DFT results

1. Ti₄GeN₂S (No. 187): r2SCAN electrons per atom (filled shells, Ti 3d) 2.7, band centre from the Fermi level (filled shells, Ti 3d) -3.01 eV, electrons per atom (filled shells, Ge 4s) 1.5, band centre from the Fermi level (filled shells, Ge 4s) -8.99 eV, electrons per atom (filled shells, Ge 4p) 2.9, band centre from the Fermi level (filled shells, Ge 4p) -3.35 eV
2. Gd3MoO7 (Pnma): r2SCAN+U electrons per atom (filled shells, O 2p) 4.9, band centre from the valence band top (filled shells, O 2p) -3.24 eV
3. CaNi₄P₂ (No. 166): r2SCAN electrons per atom (filled shells, Ni 3d) 8.9, band centre from the Fermi level (filled shells, Ni 3d) -2.25 eV, electrons per atom (filled shells, P 3p) 4.1, band centre from the Fermi level (filled shells, P 3p) -4.91 eV
4. Tl₂CoGeO₆ (No. 146): r2SCAN+U electrons per atom (filled shells, Tl 6s) 0.8, band centre from the valence band top (filled shells, Tl 6s) -5.83 eV, electrons per atom (filled shells, Tl 6p) 0.7, band centre from the valence band top (filled shells, Tl 6p) -3.64 eV, electrons per atom (filled shells, Co 3d) 7.2, band centre from the valence band top (filled shells, Co 3d) -2.47 eV
5. NiPdCuGa (No. 216): r2SCAN electrons per atom (filled shells, Ga 4s) 1.2, band centre from the Fermi level (filled shells, Ga 4s) -7.48 eV, electrons per atom (filled shells, Ga 4p) 2.5, band centre from the Fermi level (filled shells, Ga 4p) -4.08 eV
6. Y₅Rh₄In (No. 123): r2SCAN electrons per atom (filled shells, Y 4d) 2.0, band centre from the Fermi level (filled shells, Y 4d) -2.43 eV, electrons per atom (filled shells, Rh 4d) 8.4, band centre from the Fermi level (filled shells, Rh 4d) -2.49 eV, electrons per atom (filled shells, In 5s) 1.2, band centre from the Fermi level (filled shells, In 5s) -5.68 eV
7. antiperovskite Y₃TlC: r2SCAN electrons per atom (filled shells, Y 4d) 1.9, electrons per atom (filled shells, Tl 6s) 1.3, band centre from the Fermi level (filled shells, Tl 6s) -6.53 eV, electrons per atom (filled shells, Tl 6p) 2.7, band centre from the Fermi level (filled shells, Tl 6p) -1.22 eV, electrons per atom (filled shells, C 2p) 3.4
8. Sc₄RuRh₂ (No. 166): r2SCAN electrons per atom (filled shells, Sc 3d) 1.8, band centre from the Fermi level (filled shells, Sc 3d) -2.00 eV, electrons per atom (filled shells, Ru 4d) 7.7, band centre from the Fermi level (filled shells, Ru 4d) -1.89 eV, electrons per atom (filled shells, Rh 4d) 8.5, band centre from the Fermi level (filled shells, Rh 4d) -2.66 eV
9. K₂Ag₂GeS₄ (No. 70): r2SCAN electrons per atom (filled shells, Ge 4p) 2.2, electrons per atom (filled shells, S 3p) 4.9, band centre from the valence band top (filled shells, S 3p) -2.29 eV
10. ordered MnAs₀.₇₅P₀.₂₅ (No. 25): r2SCAN electrons per atom (filled shells, Mn 3d) 5.5, band centre from the Fermi level (filled shells, Mn 3d) -3.42 eV, electrons per atom (filled shells, As 4s) 1.8, band centre from the Fermi level (filled shells, As 4s) -11.56 eV, electrons per atom (filled shells, As 4p) 3.9, band centre from the Fermi level (filled shells, As 4p) -3.73 eV
11. Pd₇SnAs₂ (No. 139): r2SCAN electrons per atom (filled shells, As 4s) 1.6, band centre from the Fermi level (filled shells, As 4s) -12.38 eV, electrons per atom (filled shells, As 4p) 3.5, band centre from the Fermi level (filled shells, As 4p) -4.98 eV
12. tetragonal mercuric oxide: r2SCAN electrons per atom (filled shells, Hg 5d) 9.9, band centre from the Fermi level (filled shells, Hg 5d) -5.64 eV, electrons per atom (filled shells, O 2p) 5.1, band centre from the Fermi level (filled shells, O 2p) -2.84 eV
13. HgMn₃Cl₈ (No. 166): r2SCAN+U+rVV10 electrons per atom (filled shells, Hg 5d) 10, band centre from the valence band top (filled shells, Hg 5d) -5.63 eV, electrons per atom (filled shells, Mn 3d) 5.2, band centre from the valence band top (filled shells, Mn 3d) -2.76 eV, electrons per atom (filled shells, Cl 3p) 5.6, band centre from the valence band top (filled shells, Cl 3p) -2.41 eV
14. Hf3Zn11 (Immm): r2SCAN electrons per atom (filled shells, Hf 5d) 3.8, band centre from the Fermi level (filled shells, Hf 5d) -2.10 eV, electrons per atom (filled shells, Zn 3d) 9.9, band centre from the Fermi level (filled shells, Zn 3d) -7.60 eV
15. C16H28N10NiO10 (P-1): r2SCAN+rVV10 electrons per atom (filled shells, Ni 3d) 8.2, band centre from the valence band top (filled shells, Ni 3d) -1.09 eV, electrons per atom (filled shells, C 2p) 2.6, band centre from the valence band top (filled shells, C 2p) -5.82 eV, electrons per atom (filled shells, O 2p) 4.9, band centre from the valence band top (filled shells, O 2p) -4.31 eV
16. Rb₃TlCl₆ (No. 14): r2SCAN+rVV10 electrons per atom (filled shells, Rb 4p) 6.0, band centre from the valence band top (filled shells, Rb 4p) -8.40 eV, electrons per atom (filled shells, Tl 6s) 1.0, band centre from the valence band top (filled shells, Tl 6s) -5.39 eV, electrons per atom (filled shells, Tl 6p) 1.3, electrons per atom (filled shells, Cl 3p) 5.6